Computed values

When S on N's site next to a vacancy of Al in wurtzite AlN (P63mc) (charge +1, spin 3/2, about Cs symmetry, nucleus: N with 4 Al at 1.89 Å, 2.87 Å from the atom with the most spin, mean of 2 alike) is calculated with r2SCAN on HSE06 geometries (remark: the ground state is unsure), the ¹⁴N nuclear quadrupole coupling constant is 0.15 MHz and the site spin magnetisation (Voronoi-cell integration) is 0.044 electrons.
When a pair made of Mg on the B site and Mg on the B site in BN (boron nitride) (F-43m, cubic) (charge 0, spin 1, about C2v symmetry, nucleus: N with 4 B at 1.53 to 1.58 Å, 4.83 Å from the atom with the most spin, mean of 2 alike) is calculated with r2SCAN on HSE06 geometries (remark: probably depends on the cell's size), the ¹⁴N nuclear quadrupole coupling constant is 0.34 MHz and the site spin magnetisation (Voronoi-cell integration) is 0.052 electrons.
We ran DD-PBE0 on HSE06 geometries on the Ru interstitial in GaN (gallium nitride) (charge +1, spin 1/2, about Cs symmetry, nucleus: N with 4 Ga at 1.92 to 2.03 Å and 1 Ru at 2.50 Å, 2.5 Å from the atom with the most spin) (remark: this charge is never the stable one; the sign means little, as η is near 1) and found that its ¹⁴N nuclear quadrupole coupling constant is -0.35 MHz.
We ran r2SCAN on HSE06 geometries on a pair made of the O interstitial and Mg on the Si site in β-silicon nitride (P6₃/m, hexagonal) (charge -1, spin 1/2, about Cs symmetry, nucleus: N with 2 Si at 1.64 to 1.66 Å and 1 Mg at 1.92 Å, 2.75 Å from the atom with the most spin, mean of 2 alike) and found that its ¹⁴N nuclear quadrupole coupling constant is 1.47 MHz and its site spin magnetisation (Voronoi-cell integration) is 0.031 electrons.